Calculated properties

Compound & Symmetry & Case & Functional & Result \\
\hline
TiCuAuGa & F-43m & 197Au Mössbauer spectrum & DFT (r2SCAN) & quadrupolar splitting for Au 0.00 mm/s \\
C7NClF4 & Pca21 & - & r2SCAN+rVV10 shifted to the HSE06 gap & zero-frequency electronic refractive index 1.76; ε$_∞$ 3.11; index of refraction at 589 nm 1.82; long-wavelength Δn 0.136; birefringence at a wavelength of 589 nm 0.152; V-number 18 \\